Calculated properties

- Ti3Pt3GeSi2 (space group P-6), +1.12% shear strain between [1-100] and [0001]: MACE-MPA-0+D3(BJ) (machine-learned potential) total energy per atom referenced to zero strain 0.646 meV per atom, shear stress τ 1.261 GPa
- Ag7In3 (space group P3m1), (0001)-plane biaxial strain: -1.5%: LDA (remark: doubtful) total energy per atom referenced to zero strain 4.824 meV per atom
- CrOsO6 (space group P4/mbm), +1% (001) biaxial strain, out-of-plane dimension fixed: PET-OMat-S (machine-learned potential) total energy per atom referenced to zero strain 1.634 meV per atom, average in-plane stress (tensile positive) 2.380 GPa
- Ba3Sn2 (space group P4_32_12), under uniaxial strain of -1.5% in the [001] direction, other dimensions fixed: r²SCAN total energy per atom referenced to zero strain 1.963 meV per atom, uniaxial stress σ (positive in tension) -0.897 GPa
- YSc3O6 (space group R3), (11-20)-plane biaxial strain: +3%: PBE total energy per atom referenced to zero strain 16.09 meV per atom, average in-plane stress (tensile positive) 6.765 GPa
- HgZnTe2 (space group P-4m2), (110)-plane biaxial strain: -3%: Stillinger-Weber (force field) total energy per atom referenced to zero strain 10.07 meV per atom, average in-plane stress (tensile positive) -1.817 GPa
- NaNbCl6, sheet, +3% biaxial strain in its plane: PET-OMat-S (machine-learned potential) total energy per atom referenced to zero strain 1.631 meV per atom, mean in-plane 2D stress (positive = tensile) 0.254 N/m
- TiO2 (space group P6422), -1% biaxial strain in the (0001) plane: PBEsol total energy per atom referenced to zero strain 0.895 meV per atom, average in-plane stress (tensile positive) -0.684 GPa